Simulation summary

Sn₂PtS₄Se₂ in C2/m was studied in PET-OMat-S+D3(BJ) (machine-learned potential), where its incompressibility equals 43 GPa.